Computed values

Nb4Mo11B20 [Immm] | DFT-r2SCAN | electrons per atom (filled shells, Nb 4d): 4.1 | band centre from the Fermi level (filled shells, Nb 4d): -4.55 eV | electrons per atom (filled shells, Mo 4d): 5.1 | band centre from the Fermi level (filled shells, Mo 4d): -3.83 eV | electrons per atom (filled shells, B 2p): 2.4 | band centre from the Fermi level (filled shells, B 2p): -5.80 eV
Ti3VZn2 [Cmmm] | DFT-r2SCAN | electrons per atom (filled shells, Ti 3d): 3.1 | band centre from the Fermi level (filled shells, Ti 3d): -1.36 eV | electrons per atom (filled shells, V 3d): 4.0 | band centre from the Fermi level (filled shells, V 3d): -1.47 eV | electrons per atom (filled shells, Zn 3d): 9.9 | band centre from the Fermi level (filled shells, Zn 3d): -7.15 eV
europium oxyiodide [P4/nmm] | r2SCAN+rVV10 | electrons per atom (filled shells, I 5p): 5.2 | band centre from the Fermi level (filled shells, I 5p): -1.43 eV
RhAg2Ga8 [C2/m] | DFT-r2SCAN | electrons per atom (filled shells, Ga 4p): 2.0 | band centre from the Fermi level (filled shells, Ga 4p): -4.06 eV
RaEuSi4N7 [P6_3mc] | DFT-r2SCAN | electrons per atom (filled shells, N 2p): 4.5 | band centre from the valence band top (filled shells, N 2p): -3.17 eV
Ba3BiSc2O9 [P-3m1] | DFT-r2SCAN | electrons per atom (filled shells, Ba 5p): 5.9 | band centre from the Fermi level (filled shells, Ba 5p): -10.48 eV | electrons per atom (filled shells, Bi 6s): 0.9 | band centre from the Fermi level (filled shells, Bi 6s): -8.51 eV | electrons per atom (filled shells, Bi 6p): 1.1 | band centre from the Fermi level (filled shells, Bi 6p): -3.96 eV
La2Ir4InSi3 [P-4m2] | DFT-r2SCAN | electrons per atom (filled shells, La 5d): 2.1 | band centre from the Fermi level (filled shells, La 5d): -3.00 eV | electrons per atom (filled shells, La 4f): 0.2 | band centre from the Fermi level (filled shells, La 4f): -2.09 eV | electrons per atom (filled shells, Ir 5d): 8.1 | band centre from the Fermi level (filled shells, Ir 5d): -3.08 eV
Y4Ni3Ga [Pmm2] | DFT-r2SCAN | electrons per atom (filled shells, Y 4d): 2.1 | band centre from the Fermi level (filled shells, Y 4d): -1.89 eV | electrons per atom (filled shells, Ni 3d): 8.9 | band centre from the Fermi level (filled shells, Ni 3d): -1.82 eV | electrons per atom (filled shells, Ga 4s): 1.2 | band centre from the Fermi level (filled shells, Ga 4s): -6.58 eV
Mn2Pt5In [Pbam] | DFT-r2SCAN | electrons per atom (filled shells, Mn 3d): 5.4 | band centre from the Fermi level (filled shells, Mn 3d): -3.14 eV | electrons per atom (filled shells, Pt 5d): 9.1 | band centre from the Fermi level (filled shells, Pt 5d): -3.34 eV | electrons per atom (filled shells, In 5s): 1.2 | band centre from the Fermi level (filled shells, In 5s): -7.10 eV
CaMg30SnO32 [P4/mmm] | DFT-r2SCAN | electrons per atom (filled shells, Sn 5s): 1.7 | band centre from the valence band top (filled shells, Sn 5s): -4.74 eV | electrons per atom (filled shells, Sn 5p): 1.1 | band centre from the valence band top (filled shells, Sn 5p): -6.64 eV | electrons per atom (filled shells, O 2p): 5.5 | band centre from the valence band top (filled shells, O 2p): -5.12 eV
Rb3K3MgCl8 [R-3m] | r2SCAN+rVV10 | electrons per atom (filled shells, Rb 4p): 6.0 | band centre from the valence band top (filled shells, Rb 4p): -8.33 eV | electrons per atom (filled shells, K 3p): 6.0 | band centre from the valence band top (filled shells, K 3p): -10.94 eV | electrons per atom (filled shells, Cl 3p): 5.8 | band centre from the valence band top (filled shells, Cl 3p): -0.64 eV
Cr2Co3Ir3 [Amm2] | DFT-r2SCAN | electrons per atom (filled shells, Cr 3d): 5.0 | band centre from the Fermi level (filled shells, Cr 3d): -2.57 eV | electrons per atom (filled shells, Co 3d): 7.7 | band centre from the Fermi level (filled shells, Co 3d): -2.81 eV | electrons per atom (filled shells, Ir 5d): 7.9 | band centre from the Fermi level (filled shells, Ir 5d): -3.89 eV
NdNiGa2 [Cmmm] | DFT-r2SCAN | electrons per atom (filled shells, Ga 4p): 2.3 | band centre from the Fermi level (filled shells, Ga 4p): -2.53 eV
Ti3Ni3Pt2 [Pmmm] | DFT-r2SCAN | electrons per atom (filled shells, Ti 3d): 2.9 | band centre from the Fermi level (filled shells, Ti 3d): -2.45 eV | electrons per atom (filled shells, Ni 3d): 8.8 | band centre from the Fermi level (filled shells, Ni 3d): -2.20 eV | electrons per atom (filled shells, Pt 5d): 8.9 | band centre from the Fermi level (filled shells, Pt 5d): -4.50 eV
Ti8MnGe2 [Immm] | DFT-r2SCAN | electrons per atom (filled shells, Ge 4p): 3.4 | band centre from the Fermi level (filled shells, Ge 4p): -3.42 eV
HfZrTiNiPd3As4 [Pm] | DFT-r2SCAN | electrons per atom (filled shells, Hf 5d): 3.1 | band centre from the Fermi level (filled shells, Hf 5d): -3.20 eV | electrons per atom (filled shells, Zr 4d): 3.0 | band centre from the Fermi level (filled shells, Zr 4d): -2.96 eV | electrons per atom (filled shells, Ti 3d): 2.9 | band centre from the Fermi level (filled shells, Ti 3d): -2.27 eV
TiNbMo [I4mm] | DFT-r2SCAN | electrons per atom (filled shells, Ti 3d): 2.8 | band centre from the Fermi level (filled shells, Ti 3d): -1.35 eV | electrons per atom (filled shells, Nb 4d): 4.3 | band centre from the Fermi level (filled shells, Nb 4d): -1.82 eV | electrons per atom (filled shells, Mo 4d): 5.4 | band centre from the Fermi level (filled shells, Mo 4d): -1.88 eV
Ra2Te3 [P-1] | r2SCAN+rVV10 | electrons per atom (filled shells, Te 5s): 1.9 | band centre from the valence band top (filled shells, Te 5s): -10.14 eV | electrons per atom (filled shells, Te 5p): 5.0 | band centre from the valence band top (filled shells, Te 5p): -1.69 eV
Co4PdSe8 [F-43m] | DFT-r2SCAN | electrons per atom (filled shells, Co 3d): 7.7 | band centre from the Fermi level (filled shells, Co 3d): -1.74 eV | electrons per atom (filled shells, Pd 4d): 9.0 | band centre from the Fermi level (filled shells, Pd 4d): -3.15 eV | electrons per atom (filled shells, Se 4p): 4.3 | band centre from the Fermi level (filled shells, Se 4p): -3.65 eV
NaTlZrF6 [P-31c] | DFT-r2SCAN | electrons per atom (filled shells, Tl 6s): 1.9 | band centre from the valence band top (filled shells, Tl 6s): -1.25 eV | electrons per atom (filled shells, Tl 6p): 0.3 | band centre from the valence band top (filled shells, Tl 6p): -2.96 eV | electrons per atom (filled shells, Zr 4d): 1.5 | band centre from the valence band top (filled shells, Zr 4d): -3.64 eV
Sr2ScO3Cl [P4/nmm] | DFT-r2SCAN | electrons per atom (filled shells, Sc 3d): 1.3 | band centre from the valence band top (filled shells, Sc 3d): -2.08 eV | electrons per atom (filled shells, O 2p): 5.2 | band centre from the valence band top (filled shells, O 2p): -1.48 eV | electrons per atom (filled shells, Cl 3p): 5.7 | band centre from the valence band top (filled shells, Cl 3p): -2.86 eV
Sc6PuO12 [R-3] | r2SCAN+U | electrons per atom (filled shells, O 2p): 4.8 | band centre from the valence band top (filled shells, O 2p): -2.51 eV
PaOBr [R-3m] | r2SCAN+rVV10 | electrons per atom (filled shells, Pa 6d): 1.8 | band centre from the valence band top (filled shells, Pa 6d): -5.00 eV | electrons per atom (filled shells, Pa 5f): 1.8 | band centre from the valence band top (filled shells, Pa 5f): -1.44 eV | electrons per atom (filled shells, O 2p): 4.5 | band centre from the valence band top (filled shells, O 2p): -6.53 eV
KSbCl4 [C2/c] | r2SCAN+rVV10 | electrons per atom (filled shells, K 3p): 6.0 | band centre from the valence band top (filled shells, K 3p): -11.88 eV | electrons per atom (filled shells, Sb 5s): 1.9 | band centre from the valence band top (filled shells, Sb 5s): -7.29 eV | electrons per atom (filled shells, Sb 5p): 2.1 | electrons per atom (filled shells, Cl 3p): 5.5
La3SiBr3 [I4_132] | r2SCAN+rVV10 | electrons per atom (filled shells, Br 4p): 5.3 | band centre from the Fermi level (filled shells, Br 4p): -5.48 eV
C2H5N3NaO4PS [P-1] | r2SCAN+rVV10 | electrons per atom (filled shells, C 2p): 1.6 | band centre from the valence band top (filled shells, C 2p): -7.00 eV | electrons per atom (filled shells, P 3p): 1.6 | band centre from the valence band top (filled shells, P 3p): -6.36 eV | electrons per atom (filled shells, O 2p): 4.8 | band centre from the valence band top (filled shells, O 2p): -3.77 eV
TiV4Ga [Cmmm] | DFT-r2SCAN | electrons per atom (filled shells, Ga 4p): 2.8 | band centre from the Fermi level (filled shells, Ga 4p): -2.79 eV
Ba4TiP4 [P4_2/nmc] | r2SCAN+rVV10 | electrons per atom (filled shells, Ba 5p): 6.0 | band centre from the valence band top (filled shells, Ba 5p): -13.13 eV | electrons per atom (filled shells, Ti 3d): 2.8 | band centre from the valence band top (filled shells, Ti 3d): -1.64 eV | electrons per atom (filled shells, P 3p): 4.6 | band centre from the valence band top (filled shells, P 3p): -1.38 eV
Ta4FeGe3 [I4/mcm] | DFT-r2SCAN | electrons per atom (filled shells, Ta 5d): 4.2 | band centre from the Fermi level (filled shells, Ta 5d): -2.70 eV | electrons per atom (filled shells, Fe 3d): 6.7 | band centre from the Fermi level (filled shells, Fe 3d): -3.06 eV | electrons per atom (filled shells, Ge 4s): 1.3 | band centre from the Fermi level (filled shells, Ge 4s): -10.06 eV
Rb3In(OH)6 [R-3c] | DFT-r2SCAN | electrons per atom (filled shells, O 2p): 5.1 | band centre from the valence band top (filled shells, O 2p): -1.78 eV | electrons per atom (filled shells, H 1s): 0.3 | band centre from the valence band top (filled shells, H 1s): -4.57 eV
TiOS [P21/m] | r2SCAN+rVV10 | electrons per atom (filled shells, Ti 3d): 2.1 | band centre from the valence band top (filled shells, Ti 3d): -3.97 eV | electrons per atom (filled shells, O 2p): 4.8 | band centre from the valence band top (filled shells, O 2p): -4.74 eV | electrons per atom (filled shells, S 3p): 4.5 | band centre from the valence band top (filled shells, S 3p): -2.43 eV
Sc2Mg2Ru [I4/mmm] | DFT-r2SCAN | electrons per atom (filled shells, Sc 3d): 1.9 | band centre from the Fermi level (filled shells, Sc 3d): -1.82 eV | electrons per atom (filled shells, Ru 4d): 7.5 | band centre from the Fermi level (filled shells, Ru 4d): -2.27 eV